DFT results

Ge(111), with one H on each top Ge atom, etch step (*Ge)GeH(OH)2 + H2O(g) → *GeH + GeH(OH)3(g) (H2O breaking the last Ge-Ge back bond), 1.25 nm² cell | r2SCAN+rVV10 (remark: its k-points omit Γ, so the gap may be too wide) | computed band gap of the thin slab before the reaction step, including surface states 1.49 eV | computed thin-slab band gap including surface states at the transition state 1.45 eV | computed thin-slab band gap including surface states after the reaction step and removal of any gaseous product 1.49 eV